compound; space group; case; functional; remark; result
Pd5Ge; C2/m; Ag substituting for Pd (next to 2 Ge and 9 Pd), 1 in 30; BEEF-vdW; -; DOS within ~0.4 eV of EF 0.654 states/eV per atom
hafnium tantalum niobium carbide Hf2Ta3Nb2C7; I4mm; boron substituting for carbon (site 6 of 7), 7.14% B; r²SCAN+SOC; -; DOS within ~0.4 eV of EF 0.282 states/eV per atom
TiCo4Al5 intermetallic; P4/mmm; neutral titanium vacancy, 40-atom cell; PBEsol; -; DOS within ~0.4 eV of EF 0.566 states/eV per atom
titanium tungsten silicide Ti3WSi8; C222; neutral silicon vacancy (next to 5 Si, 4 Ti and 1 W), 24-atom cell; PBEsol; -; DOS within ~0.4 eV of EF 0.384 states/eV per atom
copper germanide Cu7Ge; Fm-3m; -; N12-SX; doubtful; DOS within ~0.4 eV of EF 0.227 states/eV per atom
V5Cr intermetallic; P6_3/mmc; -; HSE06; -; DOS within ~0.4 eV of EF 0.385 states/eV per atom
Al5Ge; Cmmm; neutral Al-on-Ge antisite, 36-atom cell; PBEsol; -; DOS within ~0.4 eV of EF 0.410 states/eV per atom
yttrium iron oxide YFe2O4; P2/m; gallium substituting for iron, 1 in 8; PBEsol; doubtful: the moment doesn't fit the electron count, so bands are partly filled on this k-mesh; "DOS within ~0.4 eV of EF 0.446 states/eV per atom; electron spin polarization in an energy window around EF -7.65 %; total magnetic moment per cell 3.895 μ_B; maximum site-projected spin moment 3.466 μ_B"
molybdenum vanadium selenide MoVSe4; P-3m1; gallium substituting for vanadium, 1 in 6; r²SCAN+D3(BJ); -; "DOS within ~0.4 eV of EF 0.258 states/eV per atom; electron spin polarization in an energy window around EF 30.43 %; total magnetic moment per cell 5.04 μ_B; maximum site-projected spin moment 1.109 μ_B"
AgAl5; P3m1; neutral Al vacancy (site 2 of 10), 48-atom cell; r²SCAN+SOC; -; DOS within ~0.4 eV of EF 0.347 states/eV per atom
Pd7In3 intermetallic; C2/m; neutral palladium antisite on the indium site (next to 12 Pd), 30-atom cell; MS1; -; DOS within ~0.4 eV of EF 0.530 states/eV per atom
scandium germanide ScGe3; Cmcm; neutral germanium vacancy (site 3 of 3), 32-atom cell; r²SCAN+D3(BJ); -; DOS within ~0.4 eV of EF 0.352 states/eV per atom
BaPtPd2 intermetallic; C2/m; neutral palladium vacancy, 36-atom cell; HSE06; -; DOS within ~0.4 eV of EF 0.427 states/eV per atom
S5 Se3 Sn3 Ti1; P1; neutral sulfur vacancy (site 2 of 5), 24-atom cell; HSE06+D3(BJ); -; DOS within ~0.4 eV of EF 0.103 states/eV per atom
barium iridium phosphide BaIrP; P2_13; boron substituting for phosphorus, 1 in 8; HSE06; -; DOS within ~0.4 eV of EF 0.365 states/eV per atom
L21 ScAg2In; -; -; WC; doubtful; DOS within ~0.4 eV of EF 0.457 states/eV per atom